First-principles data

According to rev-vdW-DF2, the formation of MoN(PF₃)* and PF₃* from MoN(PF₃)₂* on the Mo/N-terminated (001) facet of β-phase Mo₂N (remark: this method puts whole depositions too far uphill; a ligand is bound by another atom than usual) has a ΔEr (each adsorbed species calculated separately) of -0.07 eV.
At the r2SCAN on HSE06 geometries level, Ga at the P position (Ga_{P}) in InP (charge 0, spin 1, about C3v symmetry, nucleus: Ga with 4 In at 2.54 to 2.69 Å, part of the defect and with the most spin) (remark: the ground state is unsure; the isotropic part lacks core polarization; in a test radical the isotropic part was over 25% off the all-electron value) shows an isotropic hf interaction constant a of ⁶⁹Ga of -117 MHz and a ⁶⁹Ga anisotropic hyperfine parameter b (A∥ = a + 2b) of -44.7 MHz.
At the r2SCAN on r2SCAN+rVV10 geometries level, a Mo atom (in a molecule with no bond to the surface; bonded to 6 C) of intact adsorbed Mo(CO)6 on amorphous InGaZnO₄ with a surface OH density of 6.9 nm⁻² (coverage 0.86 × 10¹⁴ cm⁻²) (remark: one small patch, and a learned potential made the glass; the surface is metastable, as it has a lower form) shows a net Bader charge of the molybdenum atom in the ground state of 1.40 e, a Bader atomic charge q(Mo) in the core-hole final state, hole charge counted of 1.12 e and a ΔN_Bader of the adsorbate (core-hole state minus ground state, overestimates charge transfer) of 0.05.
At the RPBE//rev-vdW-DF2 level, Si₂Cl₆ decomposition (Si₂Cl₆* → 2 SiCl₃*) on Si-terminated Mo₃Si(110) predosed with 3.0 N(CH₃)₂ per nm² (A = 1.35 nm²) (remark: the layer rearranges into a higher form than its reference, and a lower one may exist; no saddle was found on the path; it binds differently on the clean surface; the clean surface's value is doubtful) shows a difference in the proposed energy profile's maximum, precovered minus clean surface, with the gas phase as energy zero of 1.89 eV.
At the HSE06 on r2SCAN geometries level, a Ga atom (bonded to 5 O; 3.67 Å from the defect) at an O vacancy (charge +2; the missing O was bonded to 1 In and 2 Ga; nearest metals Ga at 2.5 Å, In at 2.7 Å, In at 3.4 Å, Ga at 3.6 Å and Ga at 3.7 Å) in amorphous In-Ga-O with In:Ga = 1:5 (remark: such values missed their lab check; a learned potential made the glass; includes a lasting rearrangement of the glass) shows a ⁷¹Ga QCC (C_Q) of -17.6 MHz.
At the DFT (r2SCAN) level, IrAl₃ (#194) (Na₃As prototype, fully relaxed shear in the (0001)[1̄21̄0] slip system) shows a relative volume change at 1.4% shear strain of 0.0 %, a relative volume change at 3.5% shear strain of 0.1 %, a relative volume change at 7% shear strain of 0.2 %, a relative volume change at 10.5% shear strain of 0.5 %, a relative volume change at 14% shear strain of 0.8 % and a relative volume change at 17.5% shear strain of 1.3 %.
At the DFT (r2SCAN) level, one oxygen atom introduced into the amorphous TaB₂ structure (in one cell, at the most stable site, with nearby atoms B 1.48, Ta 2.08, Ta 2.14, Ta 2.19 Å away) (remark: a learned potential made the glass) shows an AIM charge of O of -1.48 e, an approximate volume change per added O atom of 7.3 Å3 and a maximum host-atom displacement (B atom) of 0.25 angstrom.
At the r2SCAN+rVV10//rev-vdW-DF2 level, solid V(C8H7F3NO2)3 (C8H7F3NO2 has SMILES Cc1nc(C=C([O-])C(F)(F)F)oc1C) (crystal of discrete molecules packed in P21/c, 4 f.u. in the primitive cell) (remark: the same calculation in rev-vdW-DF2 missed its lab check on differences between like compounds) shows an electronic sublimation energy (no vibrational corrections) of 188.8 kJ/mol and a sublimation enthalpy at 298 K, estimated as the static lattice energy magnitude minus 2RT of 183.9 kJ/mol.
At the r2SCAN on HSE06 geometries level, the O–vacancy complex (O_{P}–V_{Ga}) in GaP (charge state 0, S = 1, approximately C_3v symmetry) shows a combined contribution of all gallium atoms to the net spin magnetisation of 0.16 electrons, a combined contribution of all oxygen atoms to the net spin magnetisation of 0.00 electrons and a combined contribution of all phosphorus atoms to the net spin magnetisation of 1.84 electrons.
At the hybrid DFT (HSE06) level, W at the Cd position (W_{Cd}) in CdTe (charge-state-specific ground-state geometry) (remark: not checked against measurements) shows a formation energy change ΔE_form of the defect in charge state 0 for a -1.5% hydrostatic change in cell volume of -25 meV, a formation energy change ΔE_form of the defect in charge state 0 for a +1.5% hydrostatic change in cell volume of 24 meV, a change in defect formation energy at -2% biaxial strain in the (001) plane, most favorable orientation, charge state 0 of -86 meV, a change in defect formation energy at +2% biaxial strain in the (001) plane, most favorable orientation, charge state 0 of -90 meV, a formation energy at -1% strain under [110] uniaxial stress relative to the unstrained crystal, charge state 0, energetically most favourable orientation of -22 meV and a formation energy at +1% strain under [110] uniaxial stress relative to the unstrained crystal, charge state 0, energetically most favourable orientation of -22 meV.
According to r2SCAN with semicore states, a Ga atom (bonded to 4 O at 1.81 to 1.91 Å) in amorphous Ga-Zn-O with Ga:Zn = 5:1 (quenched structure 7, no defects) (remark: such values missed their lab check; a learned potential made the glass) has a ⁷¹Ga QCC (C_Q) of -25.0 MHz.
According to LC-ωPBE-D3(BJ)/SMD//B3LYP-D4, the H₂O₂-induced oxidation in water of the Al–P linkage in an Al(OH)₂(H₂O)–PH₂ cluster representing AlP (3 additional explicit water molecules, 1 M etchant, stepwise oxidation) (remark: this method missed its lab check; includes the metal's uptake of water; the metal may hold too few waters) has a Gibbs free energy of association of the separated reactants into the reactant complex at 25 °C of -7.0 kJ/mol, a free energy of activation for step 1 (hydrogen transfer) relative to the separate reactants at 25 °C of 31.4 kJ/mol, a Gibbs energy of I1 relative to the free reactants, with the bond whole and no new non-water group on the metal, at 25 °C of -24.7 kJ/mol, a Gibbs free energy of TS2 (Al–O bond formation) relative to the separated reactants at 25 °C of -20.5 kJ/mol, a relative Gibbs energy ΔG of INT2 (bond uncleaved, incoming non-water group bound to the metal, 25 °C, separated reactants as zero) of -32.6 kJ/mol and a G(TS3, 2 H transfers) − ΣG(isolated reactants) at 25 °C of -16.5 kJ/mol.
According to PW6B95-D3(BJ)//ωB97X-D3(BJ), the gas-phase silylation ScCp2Cl + Si2H6 → Sc(SiH3)Cp2 + SiH3Cl (remark: not checked against measurements) has a reaction enthalpy ΔHr (298 K) of 109.1 kJ/mol.
According to RPBE, the Cu(111)/Si-terminated 3C-SiC(111) coincidence interface containing Mo (0.72 nm² of interface per solute atom, surface cell ratio 13:9, relative rotation 13.9°, residual SiC strain -1.4% / -1.4%) (remark: the same calculation in r2SCAN missed its lab check; an idealized interface, with no sites tried inside the SiC; the conductor would break within itself first; includes a transfer of charge that parted faces wouldn't have) has a Rice-Wang change in cleavage work per impurity atom (negative when embrittling), impurity left on the SiC side of the cleaved interface of 0.57 eV.
According to harmonic transition-state theory on rev-vdW-DF2, the reaction Cu(hfac)(cod)* → Cu(CF3C(O)CC(CF3)O)(cod)* + H* on Al/Cu-terminated η2-CuAl(001) (axes b < c < a) (cod: 1,5-cyclooctadiene, hfac: hexafluoroacetylacetonate) (remark: this method missed its lab check on barriers; an adsorbed state has a lower form, perhaps behind a barrier; it probably has a faster way to split) has a log10 k_fwd (s⁻¹) at 200 °C of -10.1, a log10 k_fwd (s⁻¹) at 300 °C of -6.0 and a log10 k_fwd (s⁻¹) at 400 °C of -3.1.
According to r2SCAN ΔSCF on r2SCAN+rVV10 geometries, an O atom (in C5O5W; bonded to C, and to Ti of the surface; one of 4 alike) of the adsorbed product of the step W(CO)6 → W(CO)5* + CO* on pristine TiN(100) (coverage 0.86 × 10¹⁴ cm⁻²) (remark: its lab check passed, but had no case like this; the program warned about the relaxation's electronic state; the product may have lower forms) has an O 1s BE (vs. EF, one-point calibration to experiment) of 532.94 eV.
According to RPBE//rev-vdW-DF2, the transfer of one H atom from adsorbed Cp to the Rh(100) surface to leave adsorbed cyclo[CCHCHCHCH] (remark: not checked against measurements) has a ΔEr (each adsorbed species calculated separately) of 0.87 eV.
At the ωB97M-V//r2SCAN+rVV10 level, the ligand transfer F* + SnCl2 → Cl* + SnFCl, which hands Cl to a top Zn atom (originally bonded to 4 F and 1 O) on fluorinated wurtzite ZnO(101̄0) with 11.9 F/nm² (cell area 1.34 nm²) (remark: not checked against measurements; the surface is metastable, as it has a lower form) shows a relative energy of the most stable bound configuration found, referenced to the separated reactants of -2.07 eV and a reaction energy from the most strongly bound state found to the separated products of 1.74 eV.
At the rev-vdW-DF2 level, CH₃CH(CH₃)NH on Al-terminated NiAl(100) shows a smallest bond length between N of the adsorbate and Al of the surface of 2.01 angstrom, a C-C bond length of the adsorbed species of 1.53 angstrom and a C-N bond length of the adsorbed species of 1.49 angstrom.
According to HISS, a vacant Al site close to the coherent, pseudomorphic Al₀.₅Ga₀.₅N/GaN(0001) interface (1.0 Å into the Al0.5Ga0.5N from interface 2, the N face, (000-1), of GaN against Al0.5Ga0.5N, at a site bonded to 4 N, Fermi level at the VBM of GaN, against fcc Al) (remark: one site in one model; a broken-symmetry spin state; a hybrid's energy for a metal is a doubtful reference; not checked against measurements) has a formation energy of the defect with charge q = +1 of 8.72 eV.
At the HSE06 ΔSCF on r2SCAN geometries level, an O atom (of a hydroxyl; neighbours Ga at 1.86 Å (which has 5 O), Ga at 1.93 Å (5 O); H at 0.994 Å; 0.99 Å from the defect) at interstitial H (charge -1; as a hydroxyl; nearest metals Ga at 2.4 Å, Ga at 2.4 Å, Ga at 2.7 Å, Zn at 2.8 Å and Ga at 3.1 Å) in amorphous Ga-Zn-O with Ga:Zn = 2:1 (remark: a learned potential made the glass; metals trap two of the electrons; includes a lasting rearrangement of the glass; without the cell's charged background, about 0.2 eV higher per unit of positive charge) shows a ΔEB(O 1s) with respect to the pristine-film O average of 1.21 eV.
According to r2SCAN-D4//ωB97X-D3(BJ), the gas-phase protolysis Mo(OH)2F4 + H2O → Mo(OH)3F3 + HF (remark: the same calculation in ωB97M-V missed its lab check on transition metals' reaction enthalpies) has a reaction enthalpy ΔHr (298 K) of 21.5 kJ/mol.
At the DD-PBE0 on HSE06 geometries level, the Al–Zr complex (Al_{La}–Zr_{La}) in hexagonal La₂O₃ (charge 0, spin 1/2, about Cs symmetry, nucleus: O with 1 Al at 1.78 Å, 1 Zr at 2.34 Å and 2 La at 2.51 Å, 2.34 Å from the atom with the most spin) (remark: this charge is never the stable one) shows an isotropic ¹⁷O hyperfine constant A_iso of -13.3 MHz, an anisotropic part b of the ¹⁷O hyperfine interaction (A∥ = a_iso + 2b) of -2.51 MHz, a ¹⁷O quadrupole coupling constant of -1.52 MHz and a N↑ − N↓ in the atom's Voronoi cell of 0.052 electrons.
At the HSE06-D3(BJ)//r2SCAN+rVV10 level, the reaction GeH3CH3(g) → GeH2CH3* + H* (dissociative adsorption) at facing atoms of two dimer rows (bare Si and bare Si) on clean Si(001)-(2×1) (surface supercell of 2.36 nm²) (remark: not checked against measurements) shows an adsorption energy of the reactant before it reacts (negative values mean binding) of -0.79 eV.
At the r2SCAN-D4//ωB97X-D3(BJ) level, gaseous Cr(C2H4)(CO)4 (name: tetracarbonyl(ethylene)chromium) (remark: not checked against measurements) shows a vertical EA of 1.42 eV, an EA_adiab of 1.83 eV and a negative-ion vertical detachment energy of 2.43 eV.
According to r2SCAN-D4/SMD//B3LYP-D4 with no outer waters, the aqueous conversion of [Sr(C2H7O7P2)(H2O)7]⁺ (capped square antiprismatic, singlet, ligand bound by 2 phosphoryl O, protonated at alcohol O and phosphoryl O ×3) to [Sr(C2H7O7P2)(H2O)4]⁺ (pentagonal bipyramidal, singlet, ligand bound by 1 alcohol OH and 2 phosphoryl O, protonated at coordinated alcohol O and phosphoryl O ×3) (balanced by liquid water; ligand, in any protonation state: 1-hydroxyethane-1,1-diphosphonate) (remark: not checked against measurements) has a standard Gibbs free energy change at 25 °C of -11.5 kJ/mol.
According to DFT-PBEsol, the band of the symmetric N-H stretch of weakly hydrogen-bonded NH2 bonded to N (mixed with the N-H stretch of NH bonded to Mo and N; one mode per cell) at the reacting site after the step O-MoCl4* + N2H4 → O-MoCl3(NHNH2)* + HCl (earlier: MoCl5 binds at O-H and loses Cl as HCl) on (101)-oriented alpha-cristobalite SiO₂ with 4.9 Q3 Si-OH surface sites per nm² (simulation cell of 1.6 nm²) (remark: not checked against measurements; the product may have lower forms) has a surface-normal component of the infrared intensity per cell of 34 km/mol.
At the rev-vdW-DF2 level, Mo(CH₂CHCH₂)₄ on CO/Mo(110) at a precoverage of 9.1 CO/nm² (A = 1.75 nm²) (remark: includes a transfer of charge that depends on the cell, and is probably overstated) shows a q_ads (Bader) of 0.54 e, a work function change upon adsorption, ΔΦ of -1.52 eV and a highest harmonic vibrational frequency of the adsorbate of 3173 1/cm.
According to PBEsol on HSE06 geometries, Re at the Si position (Re_{Si}) in zinc-blende SiGe (an ordered alloy, charge +1, spin 1, about Td symmetry, nucleus: Re with 4 Ge at 2.46 Å, part of the defect and with the most spin) (remark: another electronic state than HSE06's; not a gapped ground state in this method) has a N↑ − N↓ in the atom's Voronoi cell of 0.804 electrons.
At the harmonic transition-state theory on optB88-vdW//rev-vdW-DF2 level, the reaction Al(CH₃)₂Cl* → Al(CH₃)Cl* + CH₃* on Al-terminated RuAl(100) precovered with 6.5 CH₃ per nm² (A = 1.07 nm²) (remark: the same calculation in rev-vdW-DF2 missed its lab check on clean surfaces' barriers; the saddle has no imaginary mode on a rigid slab; the layer rearranges into a higher form than its reference, and a lower one may exist; may be too fast, as any rise to the separated fragments isn't counted) shows a log10 of the reactive sticking probability at 300 °C, assuming no blocking by the layer of -14.8.
At the LAK on r2SCAN geometries level, InGaZnO4 (R3m) with Sb on 11.1% of the Zn sites (1.4×10²¹ cm⁻³) (crystal with Ga and Zn in separate layers, periodic array of neutral dopants, at the undoped r2SCAN lattice, site symmetry m, no spin-orbit coupling) (remark: not checked against measurements; another form is close in energy, and other methods may prefer it; one dopant per cell can't show mixed charge states) shows a number of free electrons donated by each dopant atom of 1.
At the LC-ωPBE-D3(BJ)/SMD//B3LYP-D4 with no outer waters level, the aqueous conversion of [Ce(H3SiO4)2(H2O)6]²⁺ (dodecahedral, singlet, ligand bound by 2 O, protonated at O ×6) to [Ce(H3SiO4)2(H2O)5]²⁺ (dodecahedral, singlet, ligand bound by 2 O and 1 OH, protonated at O ×5 and coordinated O) (balanced by liquid water; ligand, in any protonation state: silicate) (remark: not checked against measurements) shows a standard Gibbs free energy change at 25 °C of 4.9 kJ/mol.